orthorhombic Sn2NiMgLi4 (Pmm2) / DFT (r2SCAN) / E_form -0.35 eV atom⁻¹
orthorhombic CdAgCsS2 (Cmme) / r2SCAN+rVV10 / net spin moment 0.00 μB/atom